{"formula": "BaCaAu3", "sg": "Cmcm", "xc": "DFT (r2SCAN)", "E_form [eV per atom]": -0.82}
{"formula": "hexagonal GdPdSb", "sg": "P6_3mc, hexagonal", "xc": "DFT (r2SCAN)", "slope of ln(magnetic moment) vs. ln(volume)": -0.01, "B [GPa]": 89.5}
{"formula": "orthorhombic SrMgCu2Zn", "sg": "Imm2, orthorhombic", "xc": "DFT (r2SCAN)", "V/N [Å³ per atom]": 20.1}
{"formula": "triclinic C15H10F2O", "sg": "P-1, triclinic", "xc": "r²SCAN+rVV10", "theoretical density [g/cm^3]": 1.50}
{"formula": "monoclinic C18H38N4O7", "sg": "C2, monoclinic", "xc": "r²SCAN+rVV10", "average net Bader charge per C atom [e]": 0.45, "average net Bader charge per H atom [e]": 0.16, "average net Bader charge per O atom [e]": -1.27, "average net Bader charge per N atom [e]": -1.26}
{"formula": "tetragonal Cs2SeI2Br4", "sg": "I4/mmm, tetragonal", "xc": "r²SCAN + SOC", "magnitude of the valence-band spin splitting [meV]": 0.00, "linear-in-k valence-band spin-splitting parameter [eV Å]": 0.00, "spin splitting of the conduction band [meV]": 0.00, "spin-splitting coefficient α for conduction electrons [eV Å]": 0.00}
{"formula": "orthorhombic Hf3Ti2Zn", "sg": "Cmmm, orthorhombic", "xc": "DFT (r2SCAN)", "per-atom electron population of the occupied Hf(5d) states": 3.3, "occupied Hf 5d band center relative to the Fermi level [eV]": -1.51, "per-atom electron population of the occupied Ti(3d) states": 2.9, "occupied Ti 3d band center relative to the Fermi level [eV]": -1.19, "per-atom electron population of the occupied Zn(3d) states": 9.9, "occupied Zn 3d band center relative to the Fermi level [eV]": -6.96}
{"formula": "tetragonal BaSrFe2O6", "sg": "P4/mmm, tetragonal", "xc": "r²SCAN+U", "elastic shear modulus [GPa]": 98.0, "elastic modulus (E) [GPa]": 243, "negative ratio of transverse to axial strain": 0.24, "theoretical density [g/cm^3]": 6.03, "B [GPa]": 157, "elastic anisotropy (universal index)": 0.14}
{"formula": "triclinic Bi2Pd3RhO8", "sg": "P-1, triclinic", "xc": "DFT (r2SCAN)", "Fermi-level density of states g(EF) in the presence of SOC [per eV per atom]": 0.28}
{"formula": "triclinic Cd6Si6O17(OH)2", "sg": "P-1, triclinic", "xc": "DFT (r2SCAN)", "per-atom electron population of the occupied O(2p) states": 5.2, "barycentre of the filled part of the O 2p band referenced to the valence band edge Ev [eV]": -2.85}
{"formula": "glaserite-type K3HoV2O8", "xc": "r²SCAN shifted to the HSE06 gap", "index of refraction at 589 nm for light polarized perpendicular to the c-axis": 1.84, "refractive index nc at 589 nm": 1.91}
{"formula": "rhombohedral AlVF6", "sg": "R-3, rhombohedral", "xc": "r²SCAN+U", "E_VBM − E_VBM(opposite spin) [eV]": 3.19, "opposite-spin CBM relative to the overall CBM [eV]": 1.30}
{"formula": "cubic YScPtAu", "sg": "F-43m, cubic", "xc": "DFT (r2SCAN)", "density of states at the Fermi energy [per eV per atom]": 0.65}
{"formula": "YBi3Se6", "sg": "P21/m", "xc": "r²SCAN+rVV10", "energy above the convex hull [meV/atom]": 23, "atomization energy per atom [eV per atom]": 3.67, "theoretical density [g/cm^3]": 6.98, "DFT+SOC formation energy [eV per atom]": -0.777}
{"formula": "orthorhombic BaPtSi2", "sg": "Cmcm, orthorhombic", "xc": "DFT (r2SCAN)", "density of states at the Fermi energy [per eV per atom]": 0.50}
{"formula": "triclinic Y2Te5O13", "sg": "P-1, triclinic", "xc": "r²SCAN+rVV10", "elastic stiffness C45 [GPa]": 2.5, "elastic stiffness C46 [GPa]": 2.0, "elastic stiffness C56 [GPa]": -2.9}